Simulation summary

| Formula | System | Method | Remark | Result |
|---|---|---|---|---|
| hydrolytic Si-O cleavage of SiF3-OB(OH)2 (a cluster representing borosilicate glass) by aqueous acid (H3O⁺) | extra explicit waters: 3, etchant: 1 M, mechanism: associative | r2SCAN-D4/SMD//B3LYP-D4 | this method missed its lab check; probably too high, as the hydronium must stay beside the bond | Gibbs energy barrier at 25 °C (largest rise from the reactants or any minimum reached first) 54.5 kJ/mol; log10 of the Eyring rate per bond in s⁻¹ (25 °C, 1 mol/L of etchant) 3.2 |
| Si–N bond cleavage by aqueous HF2⁻ in the silicon nitride cluster model Si(OH)3-NH2 | no added explicit waters, c(etchant) = 1 mol dm⁻³, alternative associative mechanism, the lowest path found being another | ωB97M-V/SMD//B3LYP-D4 | this method missed its lab check; with so few waters the barrier may be far off; ωB97M-V's Si-N barriers are far below those from measured etch rates | Gibbs energy barrier at 25 °C (largest rise from the reactants or any minimum reached first) 55.6 kJ/mol |
| Si-Si bond cleavage in Si(OH)3-SiH2F (a cluster model of silicon) by HF in aqueous solution | 3 additional explicit water molecules, 1 M etchant, associative pathway, not the lowest path found | DLPNO-CCSD(T)/CBS//B3LYP-D4 plus ωB97M-V/SMD solvation | this method missed its lab check | Gibbs energy barrier at 25 °C (largest rise from the reactants or any minimum reached first) 89.5 kJ/mol |
| breaking of the Ge-O bond in a cluster model of SiGe oxide, Ge(OH)F2-OSiH3, on reaction with HCl in the aqueous phase | associative mechanism, 3 additional explicit waters, preformed etchant complex at 1 mol/L | ωB97M-V/C-PCM//B3LYP-D4 | this method missed its lab check; another path, with a much lower barrier, may be taken instead | Gibbs energy barrier at 25 °C (largest rise from the reactants or any minimum reached first) 33.5 kJ/mol; log10 of the Eyring rate per bond in s⁻¹ (25 °C, 1 mol/L of preassociated etchant) 6.9 |
| the aqueous cleavage of the Si-Si bond of SiF3-Si(GeH3)3 (a cluster model of SiGe) by water | 3 further explicit waters, in pure water, an alternative to the lowest path found, associative path | LC-ωPBE-D3(BJ)/SMD//B3LYP-D4 | this method missed its lab check | Gibbs energy barrier at 25 °C (largest rise from the reactants or any minimum reached first) 96.4 kJ/mol |
| the aqueous cleavage of the Si-F bond of Si(OH)3-F by acid hydrolysis with H3O⁺ | 1 further explicit water, etchant at 1 mol/L, associative path | r2SCAN-D4/SMD//B3LYP-D4 | this method missed its lab check; with so few waters the barrier may be far off | Gibbs energy barrier at 25 °C (largest rise from the reactants or any minimum reached first) 113.4 kJ/mol; log10 of the Eyring rate per bond in s⁻¹ (25 °C, 1 mol/L of etchant) -7.1 |
| the aqueous cleavage of the Sn-O bond of SnF3-OSi(OH)3 (a cluster model of a silicate of Sn) by water | 3 further explicit waters, in pure water, hydrolysis | PBE0-D3(BJ)/SMD//B3LYP-D4 | this method missed its lab check; the metal has fewer neighbors than in many solids, so may react far more easily than its film; the metal may hold too few waters; ωB97M-V's barriers on metals are below measured ones; forms with a further bridge, which can be much lower, were left out | Gibbs energy barrier at 25 °C (largest rise from the reactants or any minimum reached first) 72.5 kJ/mol; log10 of the Eyring rate per bond in s⁻¹ (25 °C, in pure water) 0.1 |
| the aqueous cleavage of the Si-Si bond of SiH3-SiH3 (a cluster model of silicon) by HF2⁻ | 4 further explicit waters, etchant at 1 mol/L, an alternative to the lowest path found, associative path | ωB97M-V/C-PCM//B3LYP-D4 | this method missed its lab check | Gibbs energy barrier at 25 °C (largest rise from the reactants or any minimum reached first) 96.1 kJ/mol |
| Si-Si bond cleavage in Si(OH)3-SiF3 (a cluster model of silicon) by HF in aqueous solution | extra explicit waters: 3, etchant: 1 M, mechanism: associative | ωB97M-V/SMD//B3LYP-D4 | this method missed its lab check | Gibbs energy barrier at 25 °C (largest rise from the reactants or any minimum reached first) 33.7 kJ/mol; log10 of the Eyring rate per bond in s⁻¹ (25 °C, 1 mol/L of etchant) 6.9; log10 of the second-order Eyring rate constant per bond in L mol⁻¹ s⁻¹ (25 °C, dilute limit) 6.9 |
| the aqueous cleavage of the Zn-Se bond of Zn(OH)(H2O)2-SeH (a cluster model of ZnSe) by HF | 3 further explicit waters, etchant at 1 mol/L, a path on which the metal first binds the new group | ωB97M-V/C-PCM//B3LYP-D4 | this method missed its lab check; the metal has fewer neighbors than in many solids, so may react far more easily than its film; the metal may hold too few waters; ωB97M-V's barriers on metals are below measured ones | Gibbs energy barrier at 25 °C (largest rise from the reactants or any minimum reached first) 63.6 kJ/mol; log10 of the Eyring rate per bond in s⁻¹ (25 °C, 1 mol/L of etchant) 1.7 |
| the aqueous cleavage of the Si-O bond of Si(OSiH3)3-OSiH3 (a cluster model of SiO2) by HF2⁻ with NH4⁺ | 3 further explicit waters, etchant at 1 mol/L, its parts already together, associative path | ωB97M-V/SMD//B3LYP-D4 | this method missed its lab check | Gibbs energy barrier at 25 °C (largest rise from the reactants or any minimum reached first) 60.5 kJ/mol; log10 of the Eyring rate per bond in s⁻¹ (25 °C, 1 mol/L of preassociated etchant) 2.2 |
| aqueous oxidation of the Si-P bond of SiH2(OH)-PH2 (a cluster model of phosphorus-doped silicon) by ClO⁻ | +3 explicit H2O, 1 M etchant, 1-step oxidation, alternative to the lowest route found | r2SCAN-D4/SMD//B3LYP-D4 | this method missed its lab check; only the oxidant's O transfer was searched, and its Cl transfer may be much faster | Gibbs energy barrier at 25 °C (largest rise from the reactants or any minimum reached first) 19.1 kJ/mol |
| the aqueous cleavage of the Si-O bond of Si(OH)3-OH by water (helped by acetic acid) | 3 further explicit waters, etchant at 1 mol/L, an alternative to the lowest path found, associative path | PBE0-D3(BJ)/SMD//B3LYP-D4 | this method missed its lab check | Gibbs energy barrier at 25 °C (largest rise from the reactants or any minimum reached first) 70.9 kJ/mol |
| H2SO5-driven aqueous oxidation of Si-H in the Si(OSiH3)2(SiH3)-H model cluster of native silicon oxide | multi-step oxidation pathway, 3 extra explicit waters, 1 mol L⁻¹ pre-associated etchant | r2SCAN-D4/SMD//B3LYP-D4 | this method missed its lab check | Gibbs energy barrier at 25 °C (largest rise from the reactants or any minimum reached first) 83.0 kJ/mol; log10 of the Eyring rate per bond in s⁻¹ (25 °C, 1 mol/L of preassociated etchant) -1.8 |
| aqueous oxidation of the Si-B bond of SiH2(OH)-BH3⁻ (a cluster model of boron-doped silicon) by H2O2 with NH3 | cluster + 3 explicit waters, 1 mol dm⁻³ etchant as a preassociated complex, competing non-lowest path, multistep oxidation | r2SCAN-D4/SMD//B3LYP-D4 | this method missed its lab check | Gibbs energy barrier at 25 °C (largest rise from the reactants or any minimum reached first) 68.8 kJ/mol |
| F⁻-induced W–O bond scission in the WO3 model cluster WO2(OH)-OWO2OH in water | 2 additional explicit water molecules, 1 M etchant, pathway in which the metal first binds the incoming group | ωB97M-V/C-PCM//B3LYP-D4 | this method missed its lab check; the metal has fewer neighbors than in many solids, so may react far more easily than its film; the metal may hold too few waters; ωB97M-V's barriers on metals are below measured ones; forms with a further bridge, which can be much lower, were left out | Gibbs energy barrier at 25 °C (largest rise from the reactants or any minimum reached first) 33.8 kJ/mol; log10 of the Eyring rate per bond in s⁻¹ (25 °C, 1 mol/L of etchant) 6.9 |